Simulation summary

r2SCAN-L predicts that Ru6WTa5 in Immm, #71 has a computed electronic band gap of 0.00 eV.

WC predicts that the (101) surface of Ca3Al2O6 in I4/mmm (3.6 Å film) has an ionization energy of 5.45 eV.

r²SCAN gives Zr5NO2 in C2/c a cell parameter a of 10.95 angstrom, a b of 5.625 angstrom, a c-axis lattice parameter of 8.356 angstrom, a D_calc of 6.934 g/cm3, a mean nearest-neighbour (NN) spacing of 2.266 angstrom and a conventional unit-cell parameter β of 110.9 deg.

r²SCAN gives aluminum substituting for zinc (Al_{Zn}) (site 4 of 4) in Zn2MgO3 in Pm, #6 (substitution level 1/16) a substitution energy E_sub of -2.74 eV.

PBEsol predicts that Al2Si2O7 in C2/m, #12 (remark: without LO-TO splitting) has a highest Γ-point phonon frequency of 1216 cm-1.

PBEsol gives the PtSbSe (100) surface in Pmn2_1, #31 (film thickness 10.2 Å) an E_surf of 0.81 J/m^2.

PBEsol predicts that Al3Co2Ti3 in P-62m, #189 has an average DOS within approximately ±0.4 eV of the Fermi level of 0.628 states/eV per atom.

r²SCAN predicts that ordered Zr0.5Ti1.5Ge in I4mm, #107 has a cell parameter a of 3.751 angstrom, a c-axis lattice parameter of 14.67 angstrom, a D_calc of 6.116 g/cm3, a mean nearest-neighbour (NN) spacing of 2.698 angstrom and a shortest interatomic distance d_min of 2.652 angstrom.

HSE06+D3 gives a free-standing 2D crystal of SnZrSe4 in P2_1/m, #11 (1 monolayer) an ionization energy of 6.42 eV.

r2SCAN+rVV10 gives a neutral potassium vacancy (V_{K}) in RuTiK2O6 in Fm-3m, #225 (40 atoms per supercell, pure elements as reference) a formation energy of 4.46 eV.

PBEsol gives iron substituting for cobalt (Fe_{Co}) in Co4IrTa in F-43m, #216 (substitution level 1/16) a substitution energy E_sub of -0.15 eV.

r2SCAN-L gives a neutral niobium vacancy (V_{Nb}) in Mo2W3Nb2 in R-3m, #166 (28 atoms per supercell) an average DOS within approximately ±0.4 eV of the Fermi level of 0.586 states/eV per atom.

r2SCAN+SOC predicts that tungsten substituting for germanium (W_{Ge}) in GeAs2Te4 in R-3m, #166 (substitution level 1/4) (remark: doubtful: the moment doesn't fit the electron count, so bands are partly filled on this k-mesh) has a total magnetization of the cell of 3.249 μB, a largest single-site spin moment (m_max) of 1.902 μB and a magnitude of the largest atomic orbital magnetic moment of 0.080 μB.

r²SCAN gives the PbGe2F6 (010) surface in C2/m, #12 (film thickness 10.4 Å) an ionization energy of 6.22 eV.

PET-OMAD-S (machine-learned potential) gives the ZnPtIrZr (100) surface in I-4m2, #119 (film thickness 4.1 Å) an E_surf of 2.04 J/m^2.

PBEsol predicts that the (11-20) surface of MgPbSSe in P-6m2 (5.9 Å film) has an ionization energy of 4.91 eV.